DFT results

DFT-r2SCAN gives the lithium cobalt uranium sulfide LiCoUS3 (space group P21/m) a net moment of 0.00 μB/atom.
r2SCAN+U gives K2 Mn2 O9 Si3 (space group Pc) a net moment of 0.00 μB/atom.